Calculated properties

La2MgAg3Zn4 [P-4m2] by DFT (r2SCAN) → plasma frequency 5.04 eV, RMS Fermi velocity 5.69 ×10⁵ m/s, ρ_0λ product 11.6 ×10⁻¹⁶ Ω m², minimum plasma frequency 4.33 eV, Drude plasma energy (maximum over directions) 5.36 eV, best-axis ρλ 10.1 ×10⁻¹⁶ Ω m²
Cu2MnGeS4 [Pmn2_1] by DFT (r2SCAN) → ΔE to next VB (same spin) 0.00 eV
CdNpO2(TeO3)2 [C2/m] by r2SCAN+rVV10 shifted to the HSE06 gap → zero-frequency electronic refractive index 1.99, optical permittivity ε_opt 3.98, refractive index at 589 nm 2.04, birefringence in the long-wavelength limit 0.190, optical birefringence at 589 nm 0.194, reciprocal dispersive power 32
Sc2Hf3Co2 [C2/m] by DFT (r2SCAN) → K_0 99 GPa
strontium pyroantimonate weberite by r2SCAN+SOC → magnitude of the valence-band spin splitting 0.00 meV, linear-in-k valence-band spin-splitting parameter 0.00 eV Å, spin-splitting energy ΔE (CB) 0.00 meV, linear spin-splitting coefficient of the conduction band 0.00 eV Å
PdPtAu2 [R3m] by DFT (r2SCAN) → width of the hyperbolic frequency range 0.00 eV, ⟨ε_2^inter⟩ (800–2500 nm) 36
ScNb2Ge2 [P4/mbm] by DFT (r2SCAN) → average partial charge on scandium by Bader partitioning 1.43 e, average partial charge on niobium by Bader partitioning 0.58 e, average partial charge on germanium by Bader partitioning -1.30 e
Y2ScGa2 [C2/m] by DFT (r2SCAN) → Ga 4p electron count per atom (filled states) 2.6, occupied Ga 4p band centre relative to E_F -1.63 eV
Fe4Pd5 [P63/mcm] by DFT (r2SCAN) → magnetisation μ_0M 1.32 T, spin polarisation at the Fermi level -62 %
Mg6IrPd2 [P-3m1] by DFT (r2SCAN) → absorption cross section per unit volume of a small sphere in water from 400 to 700 nm 22 μm²/μm³, absorption cross section per unit volume of a small sphere in water from 700 to 1350 nm 4.1 μm²/μm³
Ba3FeRhO6 [R-3c] by r2SCAN+U → ∂E_g/∂p 13.3 meV/GPa, calculated dE_g/d ln V -1.55 eV, calculated slope of the minimum direct gap vs. ln(V/V_0) -1.55 eV, d ln M/d ln V 0.03, bulk modulus under hydrostatic loading 117 GPa
K2MnAuBr6 [I4/m] by r2SCAN+U+rVV10 → unsigned on-site spin magnetic moment (Mn, w/ SOC) 4.40 μB, unsigned on-site spin magnetic moment (Au, w/ SOC) 0.33 μB, spin contribution to the total magnetic moment with SOC 4.01 μB per formula unit
AgTa3O8 [P2_1/c] by r2SCAN shifted to the HSE06 gap → refractive index n at 39° from [100] (λ = 589 nm) 2.19, RI at 589 nm (along b) 2.25, refractive index at 589 nm at 22° to the c axis 2.28
C6H14N8NiO2 [P2_1/c] by r2SCAN+rVV10 → effective hole mass along a direction 2° from the a axis 3.5 m_e
K2PdS8O26 [P-1] by DFT (r2SCAN) → Pugh ratio (K/G) 2.28, longitudinal sound velocity 2.99 km s⁻¹, transverse sound velocity 1.57 km s⁻¹, average acoustic velocity 1.76 km s⁻¹, Debye temperature T_D 214 K, theoretical minimum κ_L 0.57 W m⁻¹ K⁻¹
BaRhSb [P2_13] by r2SCAN+rVV10 → ε_2^inter(3 eV) 5.9, ε_2^inter(5 eV) 6.2